We ran LAK on r2SCAN geometries on an In atom (bonded to 6 O at 2.09 to 2.58 Å) in amorphous In-Ga oxide (In:Ga = 2:1) (defect-free, quenched sample 6) (remark: such values missed their lab check, which had only other elements; a learned potential made the glass) and found that its nuclear quadrupole interaction constant C_Q(¹¹⁵In) is 247 MHz.
We ran r2SCAN on an In atom (bonded to 4 O; 3.78 Å from the defect) at interstitial H (charge -1; as H on metal; nearest metals In at 1.7 Å, In at 3.1 Å, In at 3.1 Å, In at 3.2 Å and In at 3.5 Å) in In₂O₃ (amorphous) (remark: such values missed their lab check, which had only other elements; a learned potential made the glass; usually not the lowest form at this charge; includes a lasting rearrangement of the glass) and found that its nuclear quadrupole interaction constant C_Q(¹¹⁵In) is 278 MHz and its asymmetry parameter η of the electric field gradient tensor is 0.61.
When an In atom (bonded to 5 O; 3.15 Å from the defect) at an O vacancy (charge +2; the missing O was bonded to 4 In; nearest metals In at 2.0 Å, In at 2.3 Å, In at 2.5 Å, In at 2.6 Å and In at 3.1 Å) in non-crystalline In–Ga–Zn oxide with [In]:[Ga]:[Zn] = 4:1:1 is calculated with LAK on r2SCAN geometries (remark: such values missed their lab check, which had only other elements; a learned potential made the glass; includes a lasting rearrangement of the glass), the nuclear quadrupole interaction constant C_Q(¹¹⁵In) is 344 MHz.
We ran LAK on r2SCAN geometries on an In atom (bonded to 6 O; 3.46 Å from the defect) at an O vacancy holding one H (charge +1; as H on metal; the missing O was bonded to 3 In and 1 Zn; nearest metals Zn at 2.0 Å, In at 2.1 Å, In at 2.2 Å, In at 2.8 Å and In at 3.5 Å) in amorphous ternary oxide containing indium and zinc in a mole ratio of 2 to 1 (remark: such values missed their lab check, which had only other elements; a learned potential made the glass) and found that its nuclear quadrupole interaction constant C_Q(¹¹⁵In) is 89 MHz.
We ran LAK on r2SCAN geometries on an In atom (bonded to 4 O at 2.03 to 2.14 Å) in amorphous ternary oxide containing indium and zinc in a mole ratio of 5 to 1 (quenched sample no. 5, free of defects) (remark: such values missed their lab check, which had only other elements; a learned potential made the glass) and found that its nuclear quadrupole interaction constant C_Q(¹¹⁵In) is 282 MHz.
When an In atom (bonded to 6 O; 3.90 Å from the defect) at an O vacancy (charge 0; the missing O was bonded to 1 In, 1 Ga and 2 Zn; nearest metals Ga at 1.7 Å, Zn at 2.0 Å, In at 2.4 Å, Zn at 2.5 Å and Ga at 3.2 Å) in amorphous In-Ga-Zn oxide (In:Ga:Zn = 3:2:1) is calculated with HSE06 on r2SCAN geometries (remark: such values missed their lab check, which had only other elements; a learned potential made the glass), the nuclear quadrupole interaction constant C_Q(¹¹⁵In) is 305 MHz.
When an In atom (neighbours O at 2.11, 2.11, 2.14 and 2.19 Å; H at 1.88 Å; nearest metal Zn at 2.88 Å; 1.88 Å from the defect) at interstitial H (charge -1; as H on metal; nearest metals In at 1.9 Å, Zn at 2.0 Å, In at 2.2 Å, In at 3.2 Å and In at 3.2 Å) in amorphous ternary oxide containing indium and zinc in a mole ratio of 1 to 2 is calculated with HSE06 on r2SCAN geometries (remark: such values missed their lab check, which had only other elements; a learned potential made the glass; usually not the lowest form at this charge), the nuclear quadrupole interaction constant C_Q(¹¹⁵In) is 261 MHz and the asymmetry parameter η of the electric field gradient tensor is 0.56.
When an In atom (bonded to 4 O and 1 H; to 6 O without the defect; 1.86 Å from the defect) at interstitial H (charge -1; as H on metal; nearest metals Zn at 1.6 Å, In at 1.9 Å, In at 3.0 Å, In at 3.4 Å and In at 3.5 Å) in non-crystalline In–Ga–Zn oxide with [In]:[Ga]:[Zn] = 3:1:1 is calculated with r2SCAN (remark: such values missed their lab check, which had only other elements; a learned potential made the glass; usually not the lowest form at this charge), the nuclear quadrupole interaction constant C_Q(¹¹⁵In) is 271 MHz and the asymmetry parameter η of the electric field gradient tensor is 0.09.
When an In atom (bonded to 5 O at 2.06 to 2.43 Å) in non-crystalline In–Ga–Zn oxide with [In]:[Ga]:[Zn] = 5:1:6 (quenched sample no. 7, free of defects) is calculated with LAK on r2SCAN geometries (remark: such values missed their lab check, which had only other elements; a learned potential made the glass), the nuclear quadrupole interaction constant C_Q(¹¹⁵In) is 77 MHz.
When an In atom (bonded to 6 O; 3.72 Å from the defect) at an O vacancy (charge +2; the missing O was bonded to 3 Ga; nearest metals Ga at 1.6 Å, Ga at 2.0 Å, Ga at 2.1 Å, In at 2.9 Å and Ga at 3.6 Å) in amorphous ternary oxide containing indium and gallium in a mole ratio of 1 to 5 is calculated with HSE06 on r2SCAN geometries (remark: such values missed their lab check, which had only other elements; a learned potential made the glass), the nuclear quadrupole interaction constant C_Q(¹¹⁵In) is -303 MHz.
We ran HSE06 on r2SCAN geometries on an In atom (bonded to 6 O; 3.72 Å from the defect) at an O vacancy (charge +2; the missing O was bonded to 4 In; nearest metals In at 2.3 Å, In at 2.5 Å, In at 2.5 Å, In at 3.1 Å and In at 3.6 Å) in non-crystalline In–Ga–Zn oxide with [In]:[Ga]:[Zn] = 10:1:1 (remark: such values missed their lab check, which had only other elements; a learned potential made the glass; the sign means little, as η is near 1) and found that its nuclear quadrupole interaction constant C_Q(¹¹⁵In) is 307 MHz.
When an In atom (bonded to 5 O; to 4 O without the defect; 3.62 Å from the defect) at interstitial H (charge -1; as H on metal; nearest metals Ga at 1.6 Å, In at 2.3 Å, In at 3.0 Å, Ga at 3.4 Å and In at 3.5 Å) in amorphous In-Ga oxide (In:Ga = 3:1) is calculated with HSE06 on r2SCAN geometries (remark: such values missed their lab check, which had only other elements; a learned potential made the glass; usually not the lowest form at this charge; includes a lasting rearrangement of the glass), the nuclear quadrupole interaction constant C_Q(¹¹⁵In) is -263 MHz.
When an In atom (bonded to 5 O; 3.72 Å from the defect) at an O vacancy (charge 0; the missing O was bonded to 4 In; nearest metals In at 1.8 Å, In at 1.9 Å, In at 1.9 Å, In at 3.6 Å and In at 3.7 Å) in non-crystalline In–Ga–Zn oxide with [In]:[Ga]:[Zn] = 5:1:3 is calculated with LAK on r2SCAN geometries (remark: such values missed their lab check, which had only other elements; a learned potential made the glass), the nuclear quadrupole interaction constant C_Q(¹¹⁵In) is -297 MHz.